Simulation summary

compound; symmetry; functional; result
intermetallic K4Mg2PbSn; Amm2; r2SCAN shifted to the HSE06 gap with spin–orbit coupling; "refractive index at long wavelengths 3.71; electronic permittivity 13.8; refractive index at 589 nm 2.77; birefringence at long wavelengths 0.771; birefringence at 589 nm 1.118; onset of direct absorption at 1 per μm 0.54 eV"
strontium technetium oxide SrTcO3; Imma; r2SCAN shifted to the HSE06 gap; "refractive index at long wavelengths 2.50; electronic permittivity 6.27; refractive index at 589 nm 2.73; birefringence at long wavelengths 0.017; birefringence at 589 nm 0.018; onset of direct absorption at 1 per μm 2.95 eV"
ErOCl; R-3m; r2SCAN+rVV10 shifted to the HSE06 gap; "refractive index at long wavelengths 1.85; electronic permittivity 3.41; refractive index at 589 nm 1.87; birefringence at long wavelengths 0.022; birefringence at 589 nm 0.024; Abbe number 51"
SrLaAuTeSe2; Cmcm; r2SCAN+rVV10 shifted to the HSE06 gap; "refractive index at long wavelengths 2.74; electronic permittivity 7.53; refractive index at 589 nm 3.13; birefringence at long wavelengths 0.044; birefringence at 589 nm 0.160; onset of direct absorption at 1 per μm 2.06 eV"